{"compound": "4H-SiC", "space_group": "P63mc", "system": "interstitial C, net spin 2 μB at charge 0 and 1 μB at charge -1, in a metastable form at charge -1", "method": "DFT-HSE06", "remark": "the spin is unsure; such values missed their lab check", "spectral width of the emission at T = 0 K (h⁺ capture, initial q = -1) [eV]": 0.41}
{"compound": "diffusion of the Al self-interstitial along the Σ5 (310)[001] symmetric tilt grain boundary in CsCl-type RhAl", "method": "DFT-r2SCAN", "remark": "not checked against measurements; may depend on the cell's width", "migration energy along [1-30] [eV]": 3.29, "lowest activation energy for migration along the boundary minus that in the bulk [eV]": 1.09, "migration barrier in the easiest direction minus the bulk's, plus the segregation energy [eV]": -6.47}
{"compound": "zircon-type HfSiO4", "system": "W_{i} defect", "method": "r2SCAN with HSE06 band edges", "remark": "a lower state may be missing; spin-orbit coupling matters here, and is left out; less sure for a partly filled d or f shell; a charge may not be stable; the host's gap may be too narrow", "donor level (0/+) above E_v [eV]": 5.14, "donor level (0/+) below E_c [eV]": 2.11, "acceptor level (-/0) above E_v [eV]": 5.24, "acceptor level (-/0) below E_c [eV]": 2.00, "double acceptor level (2-/-) above E_v [eV]": 5.45, "double acceptor level (2-/-) below E_c [eV]": 1.79}
{"compound": "sapphire (Al2O3)", "system": "Cd_{Al} defect, defect charge -1, conc. 1E20 cm-3, temp. 300 K, relaxation-time approx., w/o free-carrier scattering", "method": "PBEsol (partly with r2SCAN force constants) + T-matrix and Boltzmann transport", "remark": "the same calculation in r2SCAN missed its lab check on dopants that give free carriers; the defect's scattering is probably a little low; may not be converged in the phonon mesh", "ν at 50% cumulative κ_L [THz]": 5.1, "phonon MFP at 50% thermal conductivity accumulation [nm]": 31}
{"compound": "the gas-phase dissociative electron attachment e⁻ + MoCp(allyl) → Mo(allyl)⁻ + Cp", "method": "PBE0-D3(BJ)//ωB97X-D3(BJ)", "remark": "not checked against measurements; a ground state's spin is unsure", "thermochemical threshold at 0 K [eV]": 3.44}
{"compound": "an isolated pair of neutral Na and Ca atoms", "system": "lowest electronic state found, relative to the separate atoms", "method": "scalar-relativistic r2SCAN", "remark": "not checked against measurements", "interatomic potential at 0.9 Å [eV]": 87.48, "interatomic potential at 1 Å [eV]": 62.07, "interatomic potential at 1.1 Å [eV]": 43.77, "interatomic potential at 1.2 Å [eV]": 30.55, "interatomic potential at 1.3 Å [eV]": 21.33, "interatomic potential at 1.4 Å [eV]": 15.03}
{"compound": "the gas-phase dissociation ZnMe(NMe2) → Zn(NMe2) + CH3", "method": "CCSD(T)//ωB97X-D3(BJ)", "remark": "not checked against measurements", "0 K bond dissociation energy [eV]": 3.33}
{"compound": "Br in place of one Si atom in the top plane of the Mo/Si-terminated tetragonal MoSi2(110) surface", "system": "bromine relaxes away from the ideal site", "method": "rev-vdW-DF2", "Br height above the topmost atoms of the clean surface [Å]": 1.81, "off-center displacement of Br [Å]": 2.14, "Br–Si NN distance [Å]": 2.55, "Br–Mo NN distance [Å]": 2.91, "QTAIM charge of Br [e]": -0.54, "maximum host-atom displacement [Å]": 0.25}
{"compound": "polar orthorhombic (Pca21) HfO2 with Gd on 12.5% of the cation sites and compensating vacancies on 3.12% of the O sites", "system": "stress-free, one quasi-random Hf28Gd4O62 cell, uniform polarization reversal with oxygen crossing the cation planes, through Pbcm", "method": "HSE06 on r2SCAN+rVV10 geometries", "remark": "4f levels left out", "computed energy band gap (at the transition state) [eV]": 4.84}
{"compound": "reaction 33/2 Mo(s) + MoCp(CO)2(NO)(g) → 7 Mo2C(s) + Mo2N(s) + 3/2 MoO2(s) + 5/2 H2(g)", "method": "RPBE//rev-vdW-DF2", "remark": "this method missed its lab check, putting depositions too far uphill", "reaction energy (electronic) [eV]": -6.62, "reaction free energy at 200 °C with each gas at 1 bar [eV]": -7.49, "reaction free energy at 300 °C with each gas at 1 bar [eV]": -7.50, "reaction free energy at 400 °C with each gas at 1 bar [eV]": -7.54}
{"compound": "the reaction CH3CH2C* → CH3CHC* + H* on Si-terminated ZrSi2(021) (axes c < a < b)", "method": "r2SCAN+rVV10//rev-vdW-DF2", "remark": "not checked against measurements", "energy of reaction with all species adsorbed separately [eV]": 0.17}
{"compound": "MoOI4 adspecies on the Si termination of Mo5Si3(110)", "method": "rev-vdW-DF2", "remark": "this method missed its lab check; some starts fell apart, so it may be short-lived", "surface binding energy of the adsorbate, E_b (negative if bound) [eV]": -4.58, "reaction energy to form it from solid molybdenum and gaseous HI, H2O and H2 [eV]": -5.55}